DFT results

Al3 Ir1 (Cmcm)
functional: r²SCAN
ΔHf: -0.69 eV/atom

Ga2 S1 Te2 (Imm2)
functional: PET-OMAD-S (machine-learned potential)
ΔHf: -0.39 eV/atom

K2CdGeSeS3 (Cm)
functional: PBEsol+D3(BJ)
remark: doubtful: it includes the strain energy of another functional's geometry
ΔHf: -0.98 eV/atom

As2 Ba1 Li2 (I4/mmm)
functional: MS2
remark: doubtful: it includes the strain energy of another functional's geometry
ΔHf: -0.96 eV/atom

Mo5 V2 (C2/m)
functional: LDA
remark: doubtful: it includes the strain energy of another functional's geometry
ΔHf: -0.09 eV/atom

C1 N2 Nd2 O2 (P-3m1)
functional: PBEsol
ΔHf: -2.07 eV/atom

Mg1 Sc2 Y1 Zn4 (R-3m)
functional: SCAN+rVV10
remark: doubtful: it includes the strain energy of another functional's geometry
ΔHf: -0.38 eV/atom

Cu2 Ge1 Mg1 Se4 (I-42m)
functional: r²SCAN
ΔHf: -0.58 eV/atom